DFT results

We ran hybrid DFT (HSE06) on monoclinic KAgMnBr4 [P2_1/m] and found that its calculated direct band gap is 3.88 eV.
We ran r2SCAN+U shifted to the HSE06 gap on monoclinic BiTiWO6 [C2] and found that its index of refraction at 18° to the a-axis for a wavelength of 589 nm is 2.37, its refractive index along the b axis at 589 nm is 2.47 and its refractive index at 589 nm at 19° to the c axis is 2.50.
When monoclinic FeTi4(PO4)6 [C2] is calculated with r2SCAN+U, the nearest-neighbour P–O distance is 1.51 angstrom, the nearest-neighbour Ti–O distance is 1.86 angstrom and the nearest-neighbour Fe–O distance is 2.14 angstrom.
When C6H24N4O8 [P-1] is calculated with r2SCAN+rVV10, the Bader volume averaged over C sites is 6.3 Å^3, the Bader volume averaged over H sites is 3.5 Å^3, the Bader volume averaged over O sites is 17.5 Å^3 and the Bader volume averaged over N sites is 10.6 Å^3.
We ran DFT (r2SCAN) on tetragonal ScPt6Cu [P4/mmm] and found that its interband part of Im ε(ω) at a photon energy of 0.5 eV is 66, its interband part of Im ε(ω) at a photon energy of 0.75 eV is 59, its interband part of Im ε(ω) at a photon energy of 1 eV is 54, its interband part of Im ε(ω) at a photon energy of 1.25 eV is 33, its interband part of Im ε(ω) at a photon energy of 1.5 eV is 26 and its interband part of Im ε(ω) at a photon energy of 2 eV is 22.
When tetragonal Ti4WCo5 [P4/mmm] is calculated with DFT (r2SCAN), the nearest-neighbour Ti–Co distance is 2.57 angstrom and the nearest-neighbour W–Co distance is 2.59 angstrom.
When monoclinic HfTi2Ni3PdAs4 [Pm] is calculated with DFT (r2SCAN) (remark: metallic, and in good metals electrons carry most of the heat), the K/G is 2.11, the longitudinal sound velocity vL is 5.34 km/s, the vt is 2.88 km/s, the average speed of sound is 3.21 km/s, the T_Debye is 384 K and the lower limit of lattice thermal conductivity is 1.0 W/(m K).
We ran r2SCAN+rVV10 on C15H13MnNO5 [P-1] and found that its electron DOS mass mde is 4.8 mₑ, its Nc at 300 K is 2.7e+20 cm^-3, its energy offset of the next same-spin conduction band is 0.23 eV, its absolute energy difference between the majority- and minority-spin conduction band edges is 0.03 eV, its effective mass of holes is 26 mₑ and its hole DOS mass mdh is 9.3 mₑ.
We ran DFT (r2SCAN) on Na2MnSb2S6 [C2/m] and found that its magnetic moment per atom is 0.31 Bohr magnetons per atom.
We ran DFT (r2SCAN) on tetragonal Sr2RuAuN [P4/mmm] and found that its interband part of Im ε(ω) at a photon energy of 3 eV is 6.2 and its interband part of Im ε(ω) at a photon energy of 5 eV is 4.1.
When MgCd2NpO6 [P21/c] is calculated with r2SCAN+U, the nearest-neighbour Np–O distance is 2.05 angstrom, the nearest-neighbour Mg–O distance is 2.08 angstrom and the nearest-neighbour Cd–O distance is 2.25 angstrom.
We ran DFT (r2SCAN) on orthorhombic Sc3Ag2Sn [Cmmm] and found that its reflectance at 450 nm is 40 %, its reflectance at 550 nm is 45 %, its reflectance at 633 nm is 46 % and its reflectance at 650 nm is 47 %.